Simulation summary

- ZrSiO4 in I41/amd, Sr on Si's site: DFT (r2SCAN) d_min(Sr–O), q = 0 2.20 angstrom, Sr displacement from the ideal lattice site, charge state 0 0.83 angstrom, d_min(Sr–O), q = -1 2.16 angstrom, Sr displacement from the ideal lattice site, charge state -1 0.83 angstrom, d_min(Sr–O), q = -2 2.16 angstrom, Sr displacement from the ideal lattice site, charge state -2 0.91 angstrom